Relaxed structures from a DFT study of these cases:
- an O vacancy with added H and F near the interface of Al2O3 on GaN(0001)
- an O vacancy near the interface of Al2O3 on GaN(0001)

They can include metastable forms and reference structures, such as a clean host or a free molecule. Learned potentials proposed many of the starting structures, and made any amorphous part.

A periodic cell (Al52FGa75H5N75O78, charge +2), relaxed in r2SCAN:
286
Lattice="11.4785 0 0 -0.4415 11.47 0 -0.3313 -0.3754 23.6772" pbc="T T T"
N 7.859 5.499 0.034
N 0.798 10.09 0.04
N 8.738 2.459 0.114
N 2.523 4.006 0.092
N 10.954 4.786 0.134
N 6.54 0.173 0.238
N 0.337 1.688 0.198
N 4.751 6.267 0.164
N 6.962 8.554 0.151
N 3.907 9.363 0.194
N 1.685 7.061 0.256
N 10.048 7.833 0.287
N 9.158 10.89 0.288
Ga 5.164 1.486 0.684
Ga 2.159 2.192 0.713
Ga 7.354 3.739 0.681
Ga 10.473 3.006 0.777
Ga 4.314 4.468 0.755
Ga 1.224 5.244 0.814
Ga 9.573 6.006 0.806
Ga 6.556 6.751 0.777
Ga 3.482 7.571 0.824
Ga 0.344 8.358 0.836
Ga 5.672 9.83 0.835
Ga 2.547 10.626 0.756
Ga 10.968 11.338 0.805
Ga 8.301 0.733 0.857
Ga 8.686 9.084 0.887
N 5.185 1.441 2.673
N 2.111 2.199 2.682
N 10.499 2.97 2.728
N 7.394 3.728 2.681
N 4.307 4.489 2.719
N 6.528 6.786 2.738
N 2.541 10.619 2.719
N 10.952 11.372 2.747
N 8.286 0.69 2.784
N 1.226 5.262 2.754
N 9.608 6.014 2.755
N 3.437 7.561 2.762
N 0.352 8.328 2.772
N 8.72 9.088 2.811
N 5.647 9.853 2.771
Ga 3.432 0.934 3.346
Ga 5.639 3.213 3.338
Ga 6.506 0.183 3.372
Ga 0.351 1.695 3.362
Ga 8.723 2.482 3.375
Ga 2.548 3.974 3.363
Ga 10.937 4.747 3.386
Ga 7.838 5.496 3.364
Ga 4.761 6.271 3.363
Ga 1.671 7.043 3.396
Ga 10.055 7.801 3.39
Ga 6.954 8.567 3.409
Ga 3.869 9.354 3.378
Ga 0.794 10.109 3.404
Ga 9.176 10.882 3.401
N 6.512 0.174 5.327
N 3.421 0.929 5.311
N 0.342 1.687 5.324
N 8.732 2.462 5.338
N 5.639 3.215 5.306
N 2.538 3.976 5.328
N 10.935 4.743 5.343
N 7.844 5.508 5.322
N 4.755 6.283 5.325
N 10.055 7.8 5.346
N 3.865 9.349 5.338
N 1.66 7.037 5.35
N 6.96 8.583 5.358
N 0.78 10.099 5.351
N 9.176 10.875 5.354
Ga 4.312 4.49 5.926
Ga 6.529 6.789 5.948
Ga 11.383 -0.091 5.985
Ga 8.279 0.673 5.967
Ga 5.182 1.437 5.951
Ga 2.1 2.192 5.969
Ga 10.502 2.957 5.973
Ga 7.401 3.729 5.955
Ga 1.217 5.251 5.975
Ga 9.607 6.016 5.965
Ga 3.427 7.56 5.951
Ga 0.336 8.315 5.979
Ga 8.74 9.085 5.974
Ga 5.632 9.865 5.967
Ga 2.539 10.623 5.971
N -0.086 -0.108 7.946
N 8.275 0.657 7.933
N 5.167 1.434 7.91
N 2.092 2.188 7.94
N 10.509 2.946 7.943
N 7.405 3.727 7.918
N 4.312 4.5 7.885
N 9.602 6.009 7.926
N 6.539 6.806 7.904
N 3.416 7.564 7.92
N 0.333 8.304 7.942
N 8.755 9.08 7.934
N 5.628 9.876 7.932
N 2.526 10.62 7.933
N 1.206 5.247 7.957
Ga 8.733 2.438 8.535
Ga 5.628 3.211 8.503
Ga 2.559 3.97 8.524
Ga 4.772 6.29 8.467
Ga 1.651 7.039 8.544
Ga 6.974 8.605 8.52
Ga 3.857 9.362 8.526
Ga 6.498 0.198 8.583
Ga 3.416 0.921 8.579
Ga 0.336 1.658 8.603
Ga 10.9 4.737 8.577
Ga 7.839 5.517 8.55
Ga 10.054 7.779 8.579
Ga 0.779 10.075 8.598
Ga 9.184 10.871 8.571
N 4.782 6.323 10.42
N 8.737 2.436 10.483
N 5.62 3.223 10.45
N 2.592 3.972 10.493
N 7.806 5.518 10.529
N 10.057 7.741 10.545
N 6.983 8.647 10.468
N 3.843 9.359 10.502
N 9.203 10.879 10.524
N 6.452 0.245 10.569
N 3.384 0.909 10.555
N 0.327 1.625 10.601
N 10.879 4.736 10.576
N 1.671 7.014 10.562
N 0.793 10.008 10.57
Ga 3.452 7.563 10.93
Ga 7.394 3.699 11.017
Ga 4.367 4.544 11.019
Ga 1.22 5.199 11.019
Ga 10.474 2.915 11.129
Ga 6.521 6.855 11.078
Ga 8.772 9.106 11.086
Ga 5.63 9.898 11.067
Ga 8.275 0.658 11.188
Ga 5.089 1.524 11.214
Ga 2.093 2.205 11.153
Ga 0.319 8.238 11.242
Ga 2.517 10.598 11.207
Ga 9.532 6.007 11.266
Ga -0.52 11.271 11.27
H 8.334 0.605 12.724
O 4.844 4.812 12.838
O 7.327 3.325 12.855
O 1.21 5.041 12.881
F 3.829 7.343 12.913
O 6.604 7.35 12.877
O 9.078 8.982 12.927
O 5.312 9.854 12.895
O 4.603 2.095 13.039
O 1.82 2.429 12.987
O 10.421 3.012 13.082
O 9.039 6.122 13.145
O -0.222 10.729 13.067
O 2.585 10.779 13.104
O 0.218 7.865 13.168
Al 5.675 3.364 13.672
Al 8.202 7.671 13.674
Al 8.766 2.901 13.85
Al 0.56 3.56 13.785
Al 5.409 8.323 13.87
Al 0.802 6.389 13.957
Al 10.606 9.252 14.036
Al 4.161 10.734 13.977
Al 3.866 5.65 14.068
Al 1.147 11.188 14.281
Al 2.98 2.404 14.355
O 8.64 1.361 14.754
O -0.303 5.213 14.83
H 5.962 6.138 14.814
O 2.381 6.303 14.824
O 4.019 3.954 14.948
Al 9.344 5.725 14.923
O 5.12 6.65 14.93
O 6.979 8.58 14.935
O 5.543 0.386 14.951
O 4.27 9.24 15
O 0.428 0.83 15.122
O 8.871 4.035 15.148
O 9.627 7.62 15.111
O 3.073 0.779 15.18
O 6.518 2.989 15.227
O 0.738 9.684 15.223
O 9.481 10.281 15.178
Al 10.164 0.543 15.345
O 1.458 3.145 15.305
Al 7.005 1.151 15.554
O 7.415 5.957 15.677
Al 8.043 9.672 15.943
Al 7.407 4.188 16.315
Al 6.714 7.436 16.374
Al 4.496 0.841 16.461
O 7.269 11.088 16.534
Al 0.686 2.003 16.588
Al -0.204 5.059 16.645
Al 2.3 6.537 16.593
Al 4.305 4.043 16.741
Al 4.056 9.132 16.724
O 10.362 1.457 16.816
O 9.658 5.804 16.907
O 0.615 6.545 16.921
O 2.538 8.247 16.885
Al 0.979 9.227 16.902
Al 9.738 7.598 17.055
O 8.076 8.329 17.137
O 6.143 1.414 17.159
O 3.83 2.412 17.192
O 5.897 4.54 17.39
O 3.184 5.274 17.425
O 5.327 7.992 17.353
O 10.778 8.983 17.428
O 3.976 10.757 17.421
O 0.027 3.551 17.468
O 8.495 3.798 17.753
Al 9.57 2.446 18.006
Al 7.153 0.367 18.058
O 1.555 1.409 18.082
O 1.566 9.914 18.489
O 8.501 1.186 18.732
Al 9.053 5.343 18.692
Al 3.289 2.328 18.901
O 9.727 7.21 18.945
Al 5.061 7.672 19.12
Al 10.287 9.361 19.124
Al 1.544 0.026 19.226
Al 5.88 4.633 19.24
O 5.905 10.8 19.227
O 2.135 3.685 19.318
O -0.621 11.068 19.316
Al 0.316 3.483 19.377
O 10.724 4.971 19.377
Al 2.917 5.325 19.407
O 4.635 6.008 19.433
O 1.68 6.661 19.441
O 3.745 8.833 19.366
O 8.685 10.144 19.357
Al 4.089 10.678 19.364
O 10.567 2.215 19.482
O 3.41 0.632 19.575
O 4.786 3.261 19.646
Al 1.938 8.471 19.642
Al 9.859 0.526 19.691
O 7.537 5.214 19.69
Al -0.189 6.671 19.799
O 6.519 8.11 19.915
Al 7.117 9.713 19.878
O 0.114 8.514 20.056
O 1.591 -0.257 21.142
O 6.73 2.095 21.328
O 0.537 3.644 21.296
O 3.035 5.136 21.308
O 3.973 10.626 21.311
O 9.318 0.642 21.414
O 5.802 4.771 21.497
O 10.771 6.311 21.528
O 2.044 8.668 21.456
O 3.404 2.291 21.571
Al 5.229 2.929 21.56
O 8.967 3.864 21.574
O 7.241 9.769 21.641
Al 3.169 0.471 21.703
Al 7.605 5.135 21.66
O 8.023 6.927 21.715
O 4.828 7.652 21.708
O 10.032 9.271 21.729
Al 0.482 9.611 21.776
Al 8.339 2.141 21.907
Al 2.23 3.641 21.888
Al 10.609 4.518 21.94
Al 6.638 8.077 21.898
Al 4.476 5.898 21.983
Al 3.663 9.014 22.026
Al 9.633 7.529 22.14
Al 8.769 10.487 22.15
H 6.246 -0.231 22.894
H -0.014 1.291 22.854
H 1.352 6.707 22.912
N 3.096 0.51 23.665
N 5.262 2.867 23.65

A periodic cell (Al52FGa75H5N75O78, charge +2), relaxed in r2SCAN:
286
Lattice="11.4785 0 0 -0.4415 11.47 0 -0.3313 -0.3754 23.6772" pbc="T T T"
N 7.859 5.498 0.034
N 0.8 10.088 0.036
N 8.738 2.458 0.112
N 2.523 4.007 0.095
N 10.955 4.786 0.136
N 6.54 0.172 0.238
N 0.338 1.688 0.198
N 4.751 6.268 0.166
N 6.962 8.554 0.151
N 3.907 9.363 0.2
N 1.685 7.061 0.257
N 10.048 7.832 0.283
N 9.16 10.888 0.286
Ga 5.164 1.486 0.684
Ga 2.159 2.193 0.714
Ga 7.355 3.738 0.682
Ga 10.473 3.005 0.777
Ga 4.315 4.468 0.758
Ga 1.224 5.244 0.817
Ga 9.573 6.006 0.806
Ga 6.557 6.751 0.778
Ga 3.481 7.57 0.827
Ga 0.343 8.357 0.835
Ga 5.673 9.829 0.838
Ga 2.547 10.628 0.757
Ga 10.969 11.337 0.805
Ga 8.302 0.731 0.856
Ga 8.686 9.082 0.886
N 5.183 1.44 2.673
N 2.109 2.198 2.683
N 10.496 2.968 2.728
N 7.392 3.727 2.682
N 4.305 4.488 2.721
N 6.526 6.784 2.739
N 2.538 10.618 2.719
N 10.95 11.371 2.747
N 8.284 0.689 2.783
N 1.223 5.261 2.756
N 9.605 6.013 2.756
N 3.434 7.559 2.764
N 0.349 8.327 2.772
N 8.718 9.087 2.81
N 5.645 9.852 2.772
Ga 3.43 0.933 3.348
Ga 5.637 3.212 3.339
Ga 6.504 0.182 3.373
Ga 0.348 1.694 3.362
Ga 8.721 2.481 3.376
Ga 2.546 3.972 3.364
Ga 10.934 4.746 3.387
Ga 7.835 5.495 3.366
Ga 4.759 6.269 3.365
Ga 1.668 7.042 3.397
Ga 10.052 7.8 3.392
Ga 6.952 8.565 3.411
Ga 3.867 9.353 3.379
Ga 0.791 10.108 3.404
Ga 9.173 10.88 3.401
N 6.508 0.172 5.328
N 3.417 0.927 5.313
N 0.338 1.685 5.325
N 8.728 2.46 5.339
N 5.635 3.214 5.307
N 2.534 3.974 5.33
N 10.93 4.741 5.345
N 7.839 5.507 5.324
N 4.75 6.281 5.327
N 10.049 7.798 5.347
N 3.86 9.348 5.339
N 1.654 7.035 5.351
N 6.955 8.581 5.359
N 0.775 10.097 5.352
N 9.17 10.872 5.354
Ga 4.309 4.488 5.928
Ga 11.377 -0.094 5.985
Ga 8.275 0.671 5.968
Ga 5.178 1.436 5.952
Ga 2.095 2.189 5.971
Ga 10.497 2.956 5.976
Ga 7.397 3.728 5.959
Ga 1.212 5.248 5.977
Ga 9.601 6.014 5.968
Ga 6.524 6.788 5.952
Ga 3.421 7.558 5.951
Ga 0.33 8.313 5.98
Ga 8.733 9.083 5.977
Ga 5.627 9.864 5.968
Ga 2.534 10.621 5.973
N -0.095 -0.112 7.946
N 8.269 0.656 7.933
N 5.162 1.434 7.91
N 2.086 2.184 7.943
N 10.504 2.944 7.945
N 7.399 3.727 7.922
N 4.307 4.496 7.887
N 9.594 6.006 7.93
N 6.53 6.806 7.907
N 3.407 7.561 7.919
N 0.324 8.3 7.941
N 8.743 9.077 7.937
N 5.619 9.875 7.934
N 2.518 10.617 7.934
N 1.199 5.243 7.958
Ga 8.728 2.436 8.538
Ga 5.624 3.209 8.507
Ga 2.554 3.967 8.525
Ga 4.762 6.287 8.468
Ga 1.642 7.036 8.544
Ga 6.962 8.605 8.529
Ga 3.849 9.357 8.528
Ga 6.492 0.197 8.583
Ga 3.413 0.917 8.58
Ga 0.329 1.653 8.604
Ga 10.893 4.735 8.581
Ga 7.829 5.518 8.557
Ga 10.044 7.777 8.581
Ga 0.769 10.071 8.598
Ga 9.174 10.867 8.573
N 4.765 6.318 10.419
N 8.734 2.435 10.486
N 5.618 3.222 10.457
N 2.588 3.966 10.495
N 7.789 5.523 10.537
N 10.044 7.741 10.545
N 6.96 8.65 10.48
N 3.831 9.351 10.504
N 9.188 10.872 10.526
N 6.447 0.247 10.566
N 3.385 0.904 10.557
N 0.321 1.613 10.601
N 10.87 4.734 10.581
N 1.658 7.008 10.56
N 0.779 10.002 10.568
Ga 3.436 7.556 10.934
Ga 7.393 3.7 11.027
Ga 4.365 4.541 11.024
Ga 1.214 5.194 11.022
Ga 2.087 2.195 11.145
Ga 10.473 2.911 11.131
Ga 6.494 6.857 11.089
Ga 8.753 9.099 11.092
Ga 5.608 9.91 11.08
Ga 8.268 0.657 11.191
Ga 5.089 1.523 11.216
Ga 0.307 8.231 11.244
Ga 2.504 10.591 11.2
Ga 9.519 6.008 11.269
Ga -0.537 11.257 11.272
H 8.326 0.6 12.728
O 4.885 4.825 12.836
O 7.347 3.317 12.863
O 1.227 5.024 12.885
F 3.788 7.311 12.92
O 6.522 7.373 12.887
O 9.031 8.946 12.931
O 5.241 9.934 12.905
O 1.837 2.409 12.98
O 4.616 2.099 13.055
O 10.444 2.998 13.083
O 9.005 6.113 13.139
O -0.277 10.684 13.068
O 2.53 10.77 13.089
O 0.205 7.834 13.16
Al 5.7 3.379 13.69
Al 8.136 7.639 13.674
Al 0.586 3.539 13.785
Al 8.791 2.891 13.856
Al 5.399 8.431 13.87
Al 0.814 6.373 13.958
Al 4.083 10.841 14.027
Al 3.907 5.654 14.057
Al 10.55 9.188 14.052
Al 3.017 2.372 14.33
Al 1.098 11.122 14.25
O 8.669 1.35 14.758
O -0.295 5.217 14.837
O 2.392 6.273 14.845
O 4.055 3.962 14.941
Al 9.326 5.726 14.918
O 6.958 8.604 14.915
O 5.595 0.408 14.975
O 5.012 6.785 15.042
O 4.245 9.314 15.037
O 3.161 0.723 15.136
O 0.452 0.79 15.133
O 9.636 7.624 15.105
O 6.55 2.992 15.237
O 8.92 4.015 15.158
O 0.718 9.632 15.213
O 9.46 10.258 15.192
O 1.494 3.104 15.297
Al 10.178 0.514 15.355
Al 7.046 1.166 15.576
O 7.469 5.946 15.617
H 4.344 7.196 15.602
Al 8.015 9.658 15.96
Al 7.433 4.212 16.296
Al 6.664 7.363 16.275
Al 4.551 0.865 16.475
Al 0.701 1.993 16.585
Al -0.231 5.061 16.649
Al 2.262 6.509 16.621
O 7.283 11.092 16.563
Al 4.33 4.049 16.732
O 10.383 1.448 16.817
Al 4.037 9.194 16.775
O 9.647 5.809 16.921
O 0.591 6.548 16.947
O 2.549 8.228 16.87
Al 0.958 9.188 16.893
Al 9.697 7.6 17.056
O 8.023 8.281 17.109
O 6.18 1.442 17.185
O 3.847 2.417 17.179
O 5.31 7.994 17.321
O 5.915 4.577 17.377
O 3.199 5.272 17.422
O 10.755 8.976 17.427
O 0.038 3.55 17.456
O 3.992 10.808 17.461
O 8.504 3.797 17.754
Al 9.59 2.451 18
Al 7.175 0.38 18.081
O 1.583 1.403 18.071
O 1.565 9.9 18.463
O 8.525 1.199 18.744
Al 9.049 5.345 18.694
Al 3.286 2.327 18.886
O 9.719 7.22 18.957
Al 5.072 7.676 19.093
Al 10.287 9.354 19.127
Al 1.555 0.015 19.214
Al 5.886 4.639 19.231
O 5.922 10.814 19.249
O 2.139 3.687 19.31
O 3.758 8.85 19.339
O 8.691 10.145 19.35
O -0.61 11.062 19.312
Al 0.325 3.495 19.375
O 10.729 4.977 19.366
Al 2.932 5.322 19.412
O 4.644 6.017 19.428
O 1.695 6.661 19.431
Al 4.112 10.698 19.394
O 10.594 2.215 19.477
O 3.413 0.639 19.592
O 4.785 3.272 19.634
Al 1.95 8.472 19.635
Al 9.879 0.531 19.692
O 7.539 5.21 19.696
Al -0.186 6.675 19.791
O 6.517 8.112 19.909
Al 7.128 9.708 19.878
O 0.126 8.513 20.051
O 1.598 -0.265 21.135
O 6.731 2.1 21.325
O 0.544 3.656 21.294
O 3.041 5.138 21.307
O 3.981 10.628 21.319
O 9.328 0.642 21.414
O 2.058 8.667 21.447
O 5.802 4.772 21.501
O 10.774 6.311 21.523
O 3.409 2.299 21.575
Al 5.23 2.935 21.559
O 8.972 3.863 21.573
O 7.251 9.764 21.64
Al 3.17 0.476 21.7
Al 7.607 5.133 21.66
O 8.022 6.926 21.715
O 4.83 7.655 21.711
O 10.038 9.269 21.722
Al 0.49 9.606 21.772
Al 8.342 2.141 21.905
Al 2.234 3.646 21.892
Al 10.613 4.52 21.943
Al 6.639 8.076 21.897
Al 4.479 5.902 21.986
Al 3.668 9.015 22.035
Al 9.635 7.528 22.135
Al 8.776 10.486 22.148
H 6.246 -0.232 22.895
H -0.015 1.29 22.854
H 1.353 6.705 22.913
N 3.096 0.511 23.663
N 5.263 2.868 23.651

A periodic cell (Al52FGa75H5N75O78, charge +2), relaxed in r2SCAN:
286
Lattice="11.4785 0 0 -0.4415 11.47 0 -0.3313 -0.3754 23.6772" pbc="T T T"
N 7.856 5.504 0.037
N 0.795 10.097 0.04
N 8.735 2.464 0.113
N 2.521 4.012 0.091
N 10.952 4.793 0.136
N 6.536 0.178 0.238
N 0.334 1.695 0.198
N 4.748 6.272 0.167
N 6.958 8.561 0.154
N 3.901 9.371 0.196
N 1.682 7.068 0.256
N 10.044 7.839 0.286
N 9.155 10.896 0.289
Ga 5.159 1.492 0.679
Ga 2.156 2.2 0.71
Ga 7.351 3.744 0.679
Ga 10.47 3.012 0.774
Ga 4.312 4.474 0.755
Ga 1.223 5.25 0.811
Ga 9.57 6.012 0.805
Ga 6.553 6.757 0.776
Ga 3.479 7.577 0.824
Ga 0.34 8.364 0.833
Ga 5.666 9.835 0.834
Ga 2.543 10.635 0.754
Ga 10.965 11.344 0.804
Ga 8.296 0.738 0.855
Ga 8.682 9.089 0.886
N 5.182 1.447 2.671
N 2.109 2.206 2.682
N 10.497 2.975 2.727
N 7.392 3.734 2.683
N 4.305 4.496 2.721
N 6.526 6.792 2.74
N 2.538 10.627 2.719
N 10.949 11.379 2.748
N 8.283 0.696 2.784
N 1.224 5.268 2.753
N 9.605 6.021 2.757
N 3.434 7.567 2.764
N 0.35 8.335 2.771
N 8.717 9.095 2.812
N 5.644 9.859 2.772
Ga 3.43 0.942 3.346
Ga 5.637 3.219 3.334
Ga 6.503 0.19 3.37
Ga 0.349 1.702 3.36
Ga 8.721 2.487 3.372
Ga 2.546 3.98 3.36
Ga 10.936 4.753 3.382
Ga 7.835 5.503 3.364
Ga 4.759 6.277 3.362
Ga 1.668 7.049 3.393
Ga 10.053 7.808 3.387
Ga 6.952 8.573 3.409
Ga 3.866 9.362 3.376
Ga 0.791 10.116 3.401
Ga 9.173 10.888 3.399
N 6.51 0.182 5.328
N 3.42 0.937 5.314
N 0.342 1.694 5.324
N 8.732 2.467 5.337
N 5.637 3.221 5.304
N 2.537 3.983 5.327
N 10.937 4.748 5.342
N 7.841 5.516 5.327
N 4.754 6.29 5.329
N 1.657 7.042 5.349
N 10.053 7.809 5.344
N 3.862 9.358 5.338
N 6.958 8.589 5.362
N 0.778 10.106 5.351
N 9.174 10.881 5.354
Ga 7.399 3.732 5.95
Ga 4.311 4.494 5.921
Ga 3.423 7.569 5.945
Ga 11.382 -0.085 5.982
Ga 8.277 0.679 5.966
Ga 5.181 1.446 5.953
Ga 2.099 2.2 5.97
Ga 10.502 2.963 5.971
Ga 1.218 5.257 5.976
Ga 9.609 6.023 5.956
Ga 6.527 6.797 5.951
Ga 0.335 8.322 5.976
Ga 8.739 9.092 5.973
Ga 5.63 9.875 5.964
Ga 2.536 10.632 5.97
N -0.088 -0.101 7.944
N 8.273 0.661 7.935
N 5.169 1.446 7.915
N 2.092 2.199 7.945
N 10.51 2.95 7.94
N 7.404 3.727 7.914
N 4.312 4.503 7.882
N 9.609 6.015 7.917
N 6.537 6.815 7.921
N 3.412 7.574 7.916
N 0.333 8.31 7.94
N 8.753 9.087 7.938
N 5.625 9.888 7.933
N 2.523 10.63 7.932
N 1.211 5.253 7.961
Ga 8.736 2.441 8.534
Ga 5.628 3.224 8.511
Ga 2.565 3.978 8.534
Ga 7.852 5.511 8.525
Ga 4.753 6.292 8.452
Ga 1.649 7.047 8.547
Ga 6.971 8.628 8.514
Ga 3.854 9.372 8.523
Ga 6.496 0.208 8.588
Ga 3.416 0.931 8.58
Ga 0.337 1.663 8.604
Ga 10.903 4.741 8.573
Ga 10.056 7.783 8.577
Ga 0.775 10.081 8.597
Ga 9.184 10.879 8.572
N 4.766 6.328 10.412
N 8.742 2.438 10.481
N 5.625 3.246 10.465
N 2.608 3.983 10.51
N 7.822 5.515 10.508
N 10.059 7.744 10.541
N 6.975 8.67 10.491
N 3.84 9.373 10.493
N 9.199 10.882 10.525
N 6.449 0.256 10.578
N 3.39 0.922 10.555
N 0.331 1.626 10.599
N 10.879 4.739 10.566
N 1.674 7.021 10.565
N 0.785 10.012 10.568
Ga 6.53 6.863 10.91
Ga 3.449 7.583 10.94
Ga 7.406 3.698 11.026
Ga 1.221 5.204 11.02
Ga 10.481 2.919 11.131
Ga 4.378 4.561 11.066
Ga 8.782 9.109 11.088
Ga 5.606 9.921 11.098
Ga 8.277 0.664 11.193
Ga 5.09 1.545 11.216
Ga 2.094 2.212 11.157
Ga 2.508 10.609 11.195
Ga 9.543 6.011 11.27
Ga 0.32 8.241 11.252
Ga -0.525 11.272 11.276
H 8.335 0.61 12.727
O 6.563 7.186 12.849
O 7.353 3.334 12.867
O 4.958 4.906 12.89
O 1.171 5.026 12.865
F 3.861 7.448 12.905
O 9.047 8.949 12.919
O 5.263 9.867 12.919
O 4.604 2.155 13.037
O 1.829 2.423 12.987
O 10.436 2.993 13.075
O 9.029 6.101 13.139
O -0.26 10.704 13.071
O 2.546 10.795 13.079
H 6.301 6.297 13.169
O 0.215 7.846 13.164
Al 5.708 3.386 13.714
Al 8.24 7.647 13.741
Al 0.568 3.555 13.791
Al 8.793 2.874 13.861
Al 0.823 6.373 13.954
Al 5.26 8.375 13.959
Al 4.102 10.839 14.004
Al 10.582 9.218 14.063
Al 4.006 5.7 14.21
Al 2.999 2.398 14.347
Al 1.117 11.151 14.27
O 8.662 1.331 14.755
O -0.283 5.206 14.838
O 2.41 6.274 14.8
O 6.957 8.582 14.821
O 5.574 0.445 14.941
Al 9.348 5.691 14.933
O 4.083 3.96 14.964
O 5.091 6.832 15.012
O 4.197 9.377 15.044
O 3.13 0.744 15.138
O 0.436 0.796 15.14
O 9.632 7.617 15.09
O 6.572 2.988 15.241
O 8.947 3.983 15.171
O 0.703 9.645 15.215
O 9.436 10.243 15.195
O 1.488 3.116 15.301
Al 10.165 0.499 15.371
Al 7.037 1.157 15.572
O 7.498 5.922 15.571
Al 7.963 9.626 15.933
Al 6.515 7.288 16.17
Al 7.448 4.209 16.294
Al 4.532 0.851 16.473
O 7.249 11.07 16.543
Al 0.688 1.999 16.589
Al 2.341 6.537 16.57
Al -0.186 5.079 16.656
O 10.371 1.451 16.821
Al 4.341 4.043 16.76
Al 4.032 9.163 16.761
O 9.678 5.811 16.911
O 0.66 6.55 16.906
O 2.533 8.249 16.88
Al 0.94 9.16 16.893
Al 9.626 7.601 17.057
O 7.95 8.235 17.051
O 6.166 1.428 17.175
O 3.843 2.412 17.186
O 5.305 8.018 17.343
O 5.929 4.591 17.376
O 3.206 5.271 17.422
O 10.726 8.952 17.418
O 0.037 3.555 17.46
O 3.981 10.791 17.458
O 8.503 3.81 17.759
Al 9.578 2.456 18
Al 7.161 0.362 18.069
O 1.57 1.409 18.076
O 1.536 9.896 18.466
O 8.51 1.193 18.726
Al 9.048 5.351 18.697
Al 3.279 2.328 18.892
O 9.687 7.206 18.954
Al 5.067 7.686 19.087
Al 10.28 9.363 19.113
Al 1.543 0.016 19.211
Al 5.885 4.654 19.237
O 2.135 3.69 19.316
O 8.678 10.138 19.339
O 5.912 10.812 19.251
O -0.626 11.069 19.303
Al 0.319 3.494 19.375
O 10.726 4.978 19.371
Al 2.921 5.333 19.404
O 4.638 6.024 19.434
O 1.675 6.662 19.443
O 3.741 8.846 19.369
Al 4.099 10.691 19.384
O 10.576 2.221 19.478
O 3.402 0.636 19.591
O 4.785 3.278 19.628
Al 1.933 8.471 19.635
Al 9.863 0.535 19.686
O 7.539 5.21 19.705
Al -0.202 6.678 19.793
O 6.503 8.113 19.931
Al 7.117 9.707 19.879
O 0.1 8.512 20.047
O 1.582 -0.257 21.135
O 6.726 2.103 21.327
O 0.537 3.653 21.296
O 3.035 5.143 21.307
O 3.971 10.633 21.321
O 9.317 0.646 21.409
O 5.797 4.776 21.503
O 10.763 6.315 21.526
O 2.035 8.674 21.452
O 3.407 2.303 21.57
Al 5.226 2.94 21.553
O 8.967 3.866 21.578
O 7.246 9.77 21.643
Al 3.163 0.479 21.693
Al 7.603 5.139 21.658
O 8.016 6.931 21.723
O 4.819 7.659 21.726
O 10.032 9.278 21.731
Al 0.476 9.616 21.774
Al 8.337 2.146 21.904
Al 2.23 3.65 21.885
Al 10.608 4.524 21.94
Al 6.629 8.081 21.896
Al 4.472 5.907 21.983
Al 3.654 9.018 22.025
Al 9.627 7.535 22.137
Al 8.769 10.493 22.15
H 6.242 -0.227 22.894
H -0.017 1.297 22.854
H 1.351 6.715 22.912
N 3.091 0.518 23.66
N 5.26 2.873 23.652
